First-principles data

At the PET-OMat-S (machine-learned potential) level, Ca$_2$CdGe (Fmmm, No. 69) (-1% [001] uniaxial strain) shows an E$_{strained}$ − E$_{unstrained}$ of 0.494 meV atom⁻¹ and a stress along the uniaxial loading direction (positive for tension) of -0.610 GPa.
According to r²SCAN, WTiO$_4$ (Cmmm, No. 65) (remark: doubtful: it includes the strain energy of another functional's geometry) has an E$_{form}$ of -2.6 eV atom⁻¹.